| crystal | space group | case | functional | remark | result |
|---|---|---|---|---|---|
| SnAg$_2$SrSe$_2$S$_2$ | C2 | p-type carriers | r²SCAN with spin–orbit coupling | The undoped crystal's own electrons and holes change the coefficient by 10 μV/K or more up to 10¹⁸ per cm³ at 600 K and up to 10¹⁹ at 900 K, and the second set's often at heavier doping and lower temperature too. Those values hang on the gap, and on giving electrons and holes the same relaxation time. r2SCAN usually makes a gap too narrow. HSE06 gives these bands a gap of 0.83 eV | Seebeck coefficient S at T = 900 K and doping concentration 1e+18 cm⁻³ 40 μV/K; Seebeck coefficient S at T = 900 K and doping concentration 1e+19 cm⁻³ 262 μV/K; Seebeck coefficient S at T = 900 K and doping concentration 1e+20 cm⁻³ 158 μV/K |
| RuAsP | Pmn2$_1$ | p-type carriers | r²SCAN with spin–orbit coupling | The undoped crystal's own electrons and holes change the coefficient by 10 μV/K or more up to 10¹⁹ per cm³ at 600 K and up to 10²⁰ at 900 K, and the second set's often at heavier doping and lower temperature too. Those values hang on the gap, and on giving electrons and holes the same relaxation time. r2SCAN usually makes a gap too narrow. HSE06 gives these bands a gap of 0.95 eV | Seebeck coefficient S at T = 900 K and doping concentration 1e+18 cm⁻³ 6 μV/K; Seebeck coefficient S at T = 900 K and doping concentration 1e+19 cm⁻³ 153 μV/K; Seebeck coefficient S at T = 900 K and doping concentration 1e+20 cm⁻³ 342 μV/K; Seebeck coefficient S at T = 900 K and doping concentration 1e+21 cm⁻³ 183 μV/K |
| AlSiO$_3$ | P-31m | p-type carriers | r²SCAN with spin–orbit coupling | - | Seebeck coefficient S at T = 900 K and doping concentration 1e+18 cm⁻³ 709 μV/K; Seebeck coefficient S at T = 900 K and doping concentration 1e+19 cm⁻³ 511 μV/K; Seebeck coefficient S at T = 900 K and doping concentration 1e+20 cm⁻³ 318 μV/K; Seebeck coefficient S at T = 900 K and doping concentration 1e+21 cm⁻³ 159 μV/K |
| Ca2ZnGe2O7 | P-421m | holes | HSE06 with spin–orbit coupling | - | Seebeck coefficient S at T = 900 K and doping concentration 1e+18 cm⁻³ 818 μV/K; Seebeck coefficient S at T = 900 K and doping concentration 1e+19 cm⁻³ 619 μV/K; Seebeck coefficient S at T = 900 K and doping concentration 1e+20 cm⁻³ 421 μV/K; Seebeck coefficient S at T = 900 K and doping concentration 1e+21 cm⁻³ 223 μV/K |